Computed values

Within GGA-PBE, Al substituting for Si in WSi2 (Immm) (under -0.5% of biaxial strain in the (100) plane, 1 in 18) (remark: doubtful) is found to have an electronic density of states near the Fermi level (within about 0.4 eV) of 0.159 states/eV per atom. Within HSE06@PBE, SnSi2O6 (C2, #5) is found to have a calculated E_gap of 5.2 eV. Mg2TiGeO6 (R3) was studied in GGA-PBEsol, where its mean clamped-ion dielectric constant equals 4.521. Within GGA-PBE, the (1 1 1) L12 PdPt3 surface (t_film = 11.4 Å) (remark: doubtful) is found to have an electronic density of states near the Fermi level (within about 0.2 eV) of 1.895 states/eV per atom.